Computed values

Q: What does r²SCAN give for a Zn atom (with a share of the trapped electrons; neighbours O at 1.92, 2.08 and 2.19 Å; nearest metal Ga at 2.41 Å; 2.47 Å from the defect) at interstitial H (charge -1; as a hydroxyl; nearest metals Zn at 2.5 Å, Zn at 2.6 Å, In at 2.6 Å, In at 2.8 Å and Ga at 2.9 Å) in InGaZnO₄ with an amorphous structure (remark: such values missed their lab check; a learned potential made the glass; metals trap two of the electrons, and in HSE06 such forms are almost never as stable as charge +1; includes a lasting rearrangement of the glass)?
A: The nuclear quadrupole coupling constant C_Q of ⁶⁷Zn is -27.8 MHz and the asymmetry parameter of the nuclear quadrupole interaction is 0.46.

Task: estimate the HSE06 on r²SCAN geometries result for a Zn atom (bonded to 4 O at 1.94 to 2.02 Å) in amorphous 1:1:4 indium-gallium-zinc oxide (defect-free, quenched sample 1) (remark: such values missed their lab check; a learned potential made the glass).
Answer: nuclear quadrupole coupling constant C_Q of ⁶⁷Zn 23.7 MHz

Q: What does LAK on r²SCAN geometries give for a Zn atom (bonded to 4 O; 3.96 Å from the defect) at an O vacancy holding one H (charge +1; as H on metal; the missing O was bonded to 3 Ga and 1 Zn; nearest metals Ga at 1.8 Å, Ga at 2.2 Å, Ga at 2.3 Å, Zn at 2.3 Å and Ga at 2.9 Å) in amorphous 1:3:2 indium-gallium-zinc oxide (remark: such values missed their lab check; a learned potential made the glass)?
A: The nuclear quadrupole coupling constant C_Q of ⁶⁷Zn is 23.4 MHz.

Q: What does HSE06 on r²SCAN geometries give for a Zn atom (bonded to 4 O; 3.32 Å from the defect) at an O vacancy holding one H (charge -1; as H on metal; the missing O was bonded to 2 Ga and 1 Zn; nearest metals Ga at 1.9 Å, Zn at 1.9 Å, Ga at 2.4 Å, Zn at 3.2 Å and Ga at 3.3 Å) in a-GaZnO (Ga:Zn = 1:1) (remark: such values missed their lab check; a learned potential made the glass; metals trap two of the electrons, and in HSE06 such forms are almost never as stable as charge +1)?
A: The nuclear quadrupole coupling constant C_Q of ⁶⁷Zn is -27.6 MHz.

Task: estimate the HSE06 on r²SCAN geometries result for a Zn atom (bonded to 4 O at 1.90 to 2.16 Å) in amorphous 2:1:1 indium-gallium-zinc oxide (defect-free, quenched sample 5) (remark: such values missed their lab check; a learned potential made the glass).
Answer: nuclear quadrupole coupling constant C_Q of ⁶⁷Zn -27.2 MHz

Task: estimate the r²SCAN result for a Zn atom (bonded to 5 O at 1.94 to 2.47 Å) in amorphous 5:1:6 indium-gallium-zinc oxide (defect-free, quenched sample 3) (remark: such values missed their lab check; a learned potential made the glass).
Answer: nuclear quadrupole coupling constant C_Q of ⁶⁷Zn 18.3 MHz and asymmetry parameter of the nuclear quadrupole interaction 0.84

Q: What does LAK on r²SCAN geometries give for a Zn atom (bonded to 4 O; 2.71 Å from the defect) at interstitial H (charge -1; as a hydroxyl; nearest metals Zn at 2.4 Å, Zn at 2.4 Å, In at 2.6 Å, Zn at 2.7 Å and Zn at 2.7 Å) in amorphous 1:3:6 indium-gallium-zinc oxide (remark: such values missed their lab check; a learned potential made the glass; metals trap two of the electrons, and in HSE06 such forms are almost never as stable as charge +1)?
A: The nuclear quadrupole coupling constant C_Q of ⁶⁷Zn is -11.9 MHz.

Q: What does LAK on r²SCAN geometries give for a Zn atom (bonded to 4 O; 1.98 Å from the defect) at an O vacancy (charge +2; the missing O was bonded to 1 Ga and 2 Zn; nearest metals Zn at 2.0 Å, Ga at 2.0 Å, Zn at 2.5 Å, Zn at 3.2 Å and Ga at 3.2 Å) in a-GaZnO (Ga:Zn = 1:5) (remark: such values missed their lab check; a learned potential made the glass)?
A: The nuclear quadrupole coupling constant C_Q of ⁶⁷Zn is 22.3 MHz.

Task: estimate the HSE06 on r²SCAN geometries result for a Zn atom (neighbours O at 2.04, 2.04, 2.07 and 2.08 Å; H at 1.68 Å; nearest metal Zn at 2.72 Å; 1.68 Å from the defect) at interstitial H (charge -1; as H on metal; nearest metals Zn at 1.7 Å, Zn at 1.7 Å, Zn at 2.6 Å, In at 3.0 Å and Zn at 3.1 Å) in amorphous In-Zn oxide (In:Zn = 1:3) (remark: such values missed their lab check; a learned potential made the glass; usually not the lowest form at this charge; includes a lasting rearrangement of the glass).
Answer: nuclear quadrupole coupling constant C_Q of ⁶⁷Zn 18.5 MHz and asymmetry parameter of the nuclear quadrupole interaction 0.57